First-principles data

At the r2SCAN level, a neutral O vacancy (site 2 of 4) in Sr₃Zr₂RuO₉ [P4/mmm] (30-atom cell) shows an avg. 1NN radial relaxation around the defect (+ outward, − inward) of 0.144 Å and a greatest distance moved by any host atom of 0.313 Å.

At the HSE06 level, Pt substituting for Sn in A15 Nb3Sn [Pm-3n] (1 in 8) shows a density of states within about 0.4 eV of the Fermi energy of 0.864 states/eV per atom.

According to r²SCAN+rVV10, As on the Se site in Cu₂PdGeSe₄ [I4̄2m] (1 in 16) has a density of states within about 0.4 eV of the Fermi energy of 0.522 states/eV per atom.

According to PBEsol, W on the vanadium site (site 2 of 2) in Ta₃NbV₂C₆ [P3m1] (1 in 8) (remark: doubtful: the cells may differ in a second way, such as a distortion that only some of them made, so their differences needn't come from the stated change) has a density of states within about 0.4 eV of the Fermi energy of 0.381 states/eV per atom.

According to r2SCAN, the (1 0 0) face of AgZn₂AlSe₄ [I4̄2m] (8.6 Å film) has a calculated energy gap of 1.59 eV.

At the rVV10 level, a neutral S vacancy (site 1 of 5) in Hf₄S₅Te₃ [Pm] (24-atom cell) shows a density of states within about 0.4 eV of the Fermi energy of 0.342 states/eV per atom.

At the MACE-MPA-0 (machine-learned potential) level, the (1 0 1) face of IrCoGe₄ [P4/mmm] (10.0 Å film) shows a surface energy of 0.91 J m-2.

At the vdW-DF2 level, Sn on the Nb site in Nb₃Te₄ [P6₃/m] (1 in 12) shows a density of states within about 0.4 eV of the Fermi energy of 0.491 states/eV per atom.